Simulation summary

- amorphous InGaZnO<sub>4</sub> with a low mass density of 5.24 g cm⁻³, O atom (bonded to 2 In and 1 Ga; to 2 In, 1 Ga and 1 Zn without the defect; 2.97 Å from the defect) at interstitial H (charge -1; as H on metal; nearest metals Zn at 1.8 Å, In at 1.9 Å, Zn at 2.7 Å, Ga at 2.7 Å and In at 2.8 Å): r²SCAN (remark: not checked against measurements; a learned potential made the glass; usually not the lowest form at this charge; includes a lasting rearrangement of the glass; without the cell's charged background, about 0.2 eV higher per unit of positive charge; with the core hole its sign may differ) O 1s binding energy shift in the initial-state approximation, relative to the O mean in the pristine film 0.29 eV, ΔE<sub>B</sub>(O 1s, initial state) with respect to the same site in the defect-free cell -0.20 eV